formula	symmetry	system	method	remark	result
cubic Hf-Mn-Pd-Rh compound HfMnPdRh	F-43m	-	DFT-LDA	-	density of electronic states g(E) within roughly 0.2 eV on either side of the Fermi level 0.780 states/eV per atom; average electron speed at the Fermi level 3.784 10⁵ m/s; spin polarization around the Fermi energy -32.42 %; maximum local spin moment 3.487 Bohr magnetons
cubic Ta-Mo compound Ta5Mo3	Im-3m	-	r²SCAN	-	density of electronic states g(E) within roughly 0.2 eV on either side of the Fermi level 0.965 states/eV per atom
Au	-	+3% uniaxial strain along [001], other dimensions held	HISS	-	density of electronic states g(E) within roughly 0.2 eV on either side of the Fermi level 0.226 states/eV per atom; average electron speed at the Fermi level 17.16 10⁵ m/s; strain-induced change in total energy 8.169 meV/atom; stress along the uniaxial loading direction (positive for tension) 4.522 GPa
Au2SnSTe2	P3m1	-	r²SCAN	-	density of electronic states g(E) within roughly 0.2 eV on either side of the Fermi level 0.528 states/eV per atom
monoclinic Pd-In-Ga-Al compound Pd4InGaAl4	C2/m	-	optB86b-vdW	-	density of electronic states g(E) within roughly 0.2 eV on either side of the Fermi level 0.262 states/eV per atom
tetragonal Pt-Pd-In compound PtPd2In	P4/mmm	-	HSE	-	density of electronic states g(E) within roughly 0.2 eV on either side of the Fermi level 0.502 states/eV per atom; average electron speed at the Fermi level 5.221 10⁵ m/s; isotropic shear modulus μ (Hill approximation) 51.52 GPa; Young's modulus (Voigt–Reuss–Hill average) 140.7 GPa; C11 210.8 GPa; C12 158.3 GPa
VSe4	P4/mcc	-	SG4	-	density of electronic states g(E) within roughly 0.2 eV on either side of the Fermi level 0.314 states/eV per atom; isotropic shear modulus μ (Hill approximation) 35.51 GPa; Young's modulus (Voigt–Reuss–Hill average) 88.33 GPa; C11 129.8 GPa; C12 28.42 GPa; C13 18.15 GPa
rhombohedral La2Ge2Se	R-3m	at 4 GPa	mBEEF	-	density of electronic states g(E) within roughly 0.2 eV on either side of the Fermi level 0.339 states/eV per atom
1T-TiTe2	P-3m1	+1.5% uniaxial strain along [1-100]	DFT-LDA	-	density of electronic states g(E) within roughly 0.2 eV on either side of the Fermi level 0.519 states/eV per atom; average electron speed at the Fermi level 3.822 10⁵ m/s; strain-induced change in total energy 1.366 meV/atom; stress along the uniaxial loading direction (positive for tension) 1.146 GPa
Ti3S3Se2Te	P3m1	on the lattice of Mo3S3Se2Te	r2SCAN+D3(BJ)	-	density of electronic states g(E) within roughly 0.2 eV on either side of the Fermi level 0.519 states/eV per atom
rhombohedral strontium iridium germanide (SrIrGe2)	R-3m	on the lattice of SrNiGe2	HSE	-	density of electronic states g(E) within roughly 0.2 eV on either side of the Fermi level 0.373 states/eV per atom; average electron speed at the Fermi level 5.516 10⁵ m/s
orthorhombic Ga2InNSb2	Imm2	-	optB86b-vdW	-	density of electronic states g(E) within roughly 0.2 eV on either side of the Fermi level 0.094 states/eV per atom
tetragonal Ir-In compound IrIn2	I4/mcm	-	HSE	-	density of electronic states g(E) within roughly 0.2 eV on either side of the Fermi level 0.475 states/eV per atom; isotropic shear modulus μ (Hill approximation) 46.74 GPa; Young's modulus (Voigt–Reuss–Hill average) 117.6 GPa; C11 135.6 GPa; C12 86.62 GPa; C13 30.79 GPa
Ta3MoW4	Cmmm	-	DFT-LDA	-	density of electronic states g(E) within roughly 0.2 eV on either side of the Fermi level 0.482 states/eV per atom
Pd3NiSi2	P-4m2	-	r²SCAN	doubtful	density of electronic states g(E) within roughly 0.2 eV on either side of the Fermi level 0.519 states/eV per atom
trigonal titanium hafnium aluminum carbide (Ti3HfAl2C2)	P3m1	-	WC	-	density of electronic states g(E) within roughly 0.2 eV on either side of the Fermi level 0.340 states/eV per atom